First-principles data

compound; case; theory; remark; result
V_O + H near the interface of a-HfO₂ on a-SiO₂; 1.5 Å from interface 1 on the amorphous SiO₂ side; HISS; "one site in one model; a metastable level in HSE06; the same calculation in HSE06 missed its lab check"; transition level above valence band of amorphous HfO2 (+1/0) 5.44 eV
V_O + H near the interface of a-HfO₂ on a-Al₂O₃; 0.9 Å from interface 1 on the amorphous Al₂O₃ side; r2SCAN; "one site in one model; a metastable level in HSE06; the passivant doesn't stay bonded at the defect; a nearby site is lower; a lower state of another sort isn't counted; includes a wider rearrangement of the stack; its depth differs with its charge; the same calculation in HSE06 missed its lab check"; transition level above valence band of amorphous HfO2 (+3/+2) 3.07 eV